First-principles data

With HSE06 hybrid DFT, we obtain for Hf5Rh2In4 in Pbam (r²SCAN geometry, c < a < b setting) a resistivity–mean free path product for transport along a, constant-λ approximation of 83.2 ×10⁻¹⁶ Ω m², a ρλ along the b axis at constant λ of 243 ×10⁻¹⁶ Ω m², a c-axis ρ₀λ figure of merit in the constant-mean-free-path approximation of 15.1 ×10⁻¹⁶ Ω m² and a resistivity scaling figure of merit ρλ (constant-λ approximation, from orientation-averaged σ) of 36.4 ×10⁻¹⁶ Ω m².
Calculations on D019 Al3Y in P63/mmc (r2SCAN structure) with DFT (PBEsol) yield a resistivity–mean free path product for transport along a, constant-λ approximation of 26.6 ×10⁻¹⁶ Ω m², a c-axis ρ₀λ figure of merit in the constant-mean-free-path approximation of 11.0 ×10⁻¹⁶ Ω m² and a resistivity scaling figure of merit ρλ (constant-λ approximation, from orientation-averaged σ) of 18.0 ×10⁻¹⁶ Ω m².
With r2SCAN meta-GGA, we obtain for TaOsTe4 in Pmn21 (structure optimized with r2SCAN, axes chosen so that c > b > a) (remark: without dispersion, so weakly bound layers or chains may lie too far apart) a resistivity–mean free path product for transport along a, constant-λ approximation of 29.7 ×10⁻¹⁶ Ω m², a ρλ along the b axis at constant λ of 119 ×10⁻¹⁶ Ω m², a c-axis ρ₀λ figure of merit in the constant-mean-free-path approximation of 290 ×10⁻¹⁶ Ω m² and a resistivity scaling figure of merit ρλ (constant-λ approximation, from orientation-averaged σ) of 65.9 ×10⁻¹⁶ Ω m².
With HSE06 hybrid DFT, we obtain for Y3Ni6Al2 in Im-3m (r2SCAN-relaxed structure) a ρ₀ × λ, isotropic constant electron mean free path of 27.1 ×10⁻¹⁶ Ω m².
With DFT (PBEsol), we obtain for B2 RuGa in Pm-3m (remark: not checked against measurements) a ρ₀ × λ, isotropic constant electron mean free path of 5.69 ×10⁻¹⁶ Ω m².
With HSE06 hybrid DFT, we obtain for B19 MgCd (geometry optimized at the r²SCAN level, axis convention b < a < c) a resistivity–mean free path product for transport along a, constant-λ approximation of 12.9 ×10⁻¹⁶ Ω m², a ρλ along the b axis at constant λ of 11.4 ×10⁻¹⁶ Ω m², a c-axis ρ₀λ figure of merit in the constant-mean-free-path approximation of 15.5 ×10⁻¹⁶ Ω m² and a resistivity scaling figure of merit ρλ (constant-λ approximation, from orientation-averaged σ) of 13.0 ×10⁻¹⁶ Ω m².
With r2SCAN meta-GGA, we obtain for Lu5Ge3C in P63/mcm (r2SCAN-relaxed structure) a resistivity–mean free path product for transport along a, constant-λ approximation of 52.4 ×10⁻¹⁶ Ω m², a c-axis ρ₀λ figure of merit in the constant-mean-free-path approximation of 13.9 ×10⁻¹⁶ Ω m² and a resistivity scaling figure of merit ρλ (constant-λ approximation, from orientation-averaged σ) of 27.2 ×10⁻¹⁶ Ω m².
With HSE06 hybrid DFT, we obtain for CsCl-type LaZn in Pm-3m (r2SCAN-relaxed structure) (remark: the lattice has imaginary phonons at 295 K in one or more functionals) a ρ₀ × λ, isotropic constant electron mean free path of 12.6 ×10⁻¹⁶ Ω m².
Calculations on BaPdAs in P-6m2 (r2SCAN-relaxed structure) with DFT (PBEsol) (remark: without dispersion, so weakly bound layers or chains may lie too far apart) yield a resistivity–mean free path product for transport along a, constant-λ approximation of 12.6 ×10⁻¹⁶ Ω m², a c-axis ρ₀λ figure of merit in the constant-mean-free-path approximation of 86.7 ×10⁻¹⁶ Ω m² and a resistivity scaling figure of merit ρλ (constant-λ approximation, from orientation-averaged σ) of 17.6 ×10⁻¹⁶ Ω m².
Calculations on Cu in Fm-3m with TASK (remark: not checked against measurements) yield a ρ₀ × λ, isotropic constant electron mean free path of 6.57 ×10⁻¹⁶ Ω m².
With DFT (PBEsol), we obtain for MgCu2-type Al2La (remark: not checked against measurements) a ρ₀ × λ, isotropic constant electron mean free path of 15.6 ×10⁻¹⁶ Ω m².
With DFT (PBEsol), we obtain for Nb5B6 in Cmmm (geometry optimized at the r²SCAN level, axis convention a < c < b) a resistivity–mean free path product for transport along a, constant-λ approximation of 11.5 ×10⁻¹⁶ Ω m², a ρλ along the b axis at constant λ of 12.3 ×10⁻¹⁶ Ω m², a c-axis ρ₀λ figure of merit in the constant-mean-free-path approximation of 13.8 ×10⁻¹⁶ Ω m² and a resistivity scaling figure of merit ρλ (constant-λ approximation, from orientation-averaged σ) of 12.4 ×10⁻¹⁶ Ω m².
Calculations on MoPt2Si3 in Pmc21 (r2SCAN structure, axes a < c < b) with DFT (PBEsol) yield a resistivity–mean free path product for transport along a, constant-λ approximation of 20.4 ×10⁻¹⁶ Ω m², a ρλ along the b axis at constant λ of 53.2 ×10⁻¹⁶ Ω m², a c-axis ρ₀λ figure of merit in the constant-mean-free-path approximation of 18.9 ×10⁻¹⁶ Ω m² and a resistivity scaling figure of merit ρλ (constant-λ approximation, from orientation-averaged σ) of 24.8 ×10⁻¹⁶ Ω m².
Calculations on YNi4Si in Cmmm (a < b setting) with r2SCAN with spin–orbit coupling (remark: not checked against measurements) yield a resistivity–mean free path product for transport along a, constant-λ approximation of 15.0 ×10⁻¹⁶ Ω m², a ρλ along the b axis at constant λ of 9.56 ×10⁻¹⁶ Ω m², a c-axis ρ₀λ figure of merit in the constant-mean-free-path approximation of 10.4 ×10⁻¹⁶ Ω m² and a direction-averaged ρ₀λ product (constant mean free path approximation) of 11.2 ×10⁻¹⁶ Ω m².
Calculations on NbGe2 in P6222 (r2SCAN-relaxed structure) with HSE06 hybrid DFT yield a resistivity–mean free path product for transport along a, constant-λ approximation of 17.9 ×10⁻¹⁶ Ω m², a c-axis ρ₀λ figure of merit in the constant-mean-free-path approximation of 18.1 ×10⁻¹⁶ Ω m² and a resistivity scaling figure of merit ρλ (constant-λ approximation, from orientation-averaged σ) of 17.9 ×10⁻¹⁶ Ω m².
Calculations on CrSi2-type TaGe2 (r2SCAN-relaxed structure) with r2SCAN with spin–orbit coupling yield a resistivity–mean free path product for transport along a, constant-λ approximation of 16.7 ×10⁻¹⁶ Ω m², a c-axis ρ₀λ figure of merit in the constant-mean-free-path approximation of 21.6 ×10⁻¹⁶ Ω m² and a resistivity scaling figure of merit ρλ (constant-λ approximation, from orientation-averaged σ) of 18.0 ×10⁻¹⁶ Ω m².